Q: What does DFT-HSE06 give for nitrogen substituting for oxygen near the interface of amorphous SiO<sub>2</sub> on amorphous InGaZnO<sub>4</sub> (mixed Ga/In/Si coordination (1/1/1), 0.8 Å inside a-InGaZnO<sub>4</sub> from interface 1) (remark: one site in one model; a metastable level; the glass itself may hold the carrier; includes a wider rearrangement of the stack; not converged with the cell's size; an unsure charge correction; this method missed its lab check; includes rebonding)?
A: The vertical level above valence band of amorphous InGaZnO4 (charge +3 to +4) is 0.30 eV, the relaxation energy after the vertical transition (charge +3 to +4) is 1.69 eV and the mass-weighted displacement ΔQ between the charge states (+4/+3) is 25.5 amu^½ Å.

Task: estimate the DFT-HSE06 result for N on O's site near the interface of amorphous Al2O3 on amorphous InGaZnO4 (0.4 Å into the amorphous Al2O3 from interface 2, at a site bonded to 2 Al + 2 In) (remark: one site in one model; a metastable level; this method missed its lab check).
Answer: vertical level above valence band of amorphous InGaZnO4 (charge 0 to -1) 3.11 eV, relaxation energy after the vertical transition (charge 0 to -1) 1.40 eV, vertical level above valence band of amorphous InGaZnO4 (charge -1 to 0) 0.55 eV, relaxation energy after the vertical transition (charge -1 to 0) 1.16 eV and mass-weighted displacement ΔQ between the charge states (0/-1) 3.8 amu^½ Å